Computed values

At the PBEsol level, the intermetallic Rh₂NiAl(110) surface in Fm-3m, No. 225 (4.2 Å film) shows a net magnetization of 0.4 Bohr magnetons per atom.
At the r2SCAN level, the neutral point defect V_O (site 2 of 3) in GeO₂ in Ima2, No. 46 (36-atom cell, Ge-rich) shows a formation enthalpy of 0.9 eV.
According to HSE06, intermetallic Hf₂ZrCo₃ in P4/mmm, No. 123 (remark: doubtful) has a highest spin magnetic moment among all atomic sites of 1.630 μ_B.
At the HSE06 level, the neutral point defect V_Ir in scandium iridium cobalt boride ScIrCoB₂ in I-4m2, No. 119 (25-atom cell) (remark: doubtful: the average over energy may be far from the value at the Fermi level itself, and can even change the other way) shows a DOS near E_F (about ±0.4 eV) of 0.326 states/eV per atom.
According to BEEF-vdW, the neutral point defect Baᵢ in intermetallic Ba₂Ag₃ZnAl₄ in P-4m2, No. 115 (30-atom cell) has a DOS near E_F (about ±0.4 eV) of 0.521 states/eV per atom.
At the PBEsol level, the point defect Zr_Ga in Ga₂Se₂Te in I4₁md, No. 109 (1 in 12) shows a total spin magnetic moment of the cell of 0.954 μ_B and a highest spin magnetic moment among all atomic sites of 0.365 μ_B.
At the r2SCAN level, the point defect Ti_Ta (next to 5 Ru and 3 Ta) in intermetallic Ta₂Ru in P-3m1, No. 164 (1 in 24) shows a DOS near E_F (about ±0.4 eV) of 0.433 states/eV per atom.
According to r²SCAN+SOC, Au4Cu3 in I4/mmm has a DOS near E_F (about ±0.4 eV) of 0.292 states/eV per atom.
At the LDA level, the (100) surface of Al5P3As2 in C2 (13.2 Å film) shows a calculated minimum direct band gap of 0.711 eV.
According to r2SCAN, the (100) surface of RhAu3Cu4 in C2/m (4.0 Å film) has a mean nearest-neighbor separation of 2.558 angstrom, a vertical distance between the film's topmost and bottommost nuclei of 2.707 angstrom and a shortest interatomic contact of 2.491 angstrom.
According to WC, the intermetallic HfPdCu(110) surface in I4mm, No. 107 (14.3 Å film) has a work function Φ of 4.4 eV.
At the PBEsol level, intermetallic Pd₄Cu₃In₂ in C2/m, No. 12 shows a DOS near E_F (about ±0.4 eV) of 0.371 states/eV per atom, a G_Hill of 41.57 GPa, a Young's modulus (Voigt–Reuss–Hill average) of 114.8 GPa, a highest Γ-point phonon frequency of the simulation cell of 208.9 cm^-1, a Poisson's ratio (Hill) of 0.380 and an isotropic aggregate V_P of 4.494 km s⁻¹.